{"compound": "ZnHfTa2O8", "space_group": "#3", "method": "GGA-PBE", "mean Zn-site bond distance (CN = 6) [angstrom]": 2.173}
{"compound": "Pb5ZnS4Se2", "space_group": "#12", "method": "GGA-PBE", "mean Zn-site bond distance (CN = 6) [angstrom]": 2.920}
{"compound": "Zn5Se2Te3", "space_group": "C2/m", "method": "r²SCAN", "mean Zn-site bond distance (CN = 6) [angstrom]": 2.801}
{"compound": "Pb4ZnS4Se", "space_group": "#8", "method": "GGA-PBEsol", "mean Zn-site bond distance (CN = 6) [angstrom]": 2.872}